Computed values

## Sc2(HPO3)3 (P63/m), at 300 K
r2SCAN meta-GGA results
wavenumber below which vibrational modes carry 90% of the heat current: 145 cm⁻¹

## Cr₄Rh₃Ir₂ (C2/m)
r2SCAN meta-GGA results
electric field gradient V_zz at Ir: 6.44 ×10²¹ V/m²
iridium electric field gradient (EFG) asymmetry parameter: 0.26
Ir NQCC (absolute value): 127 MHz
highest Ir NQR frequency: 64.2 MHz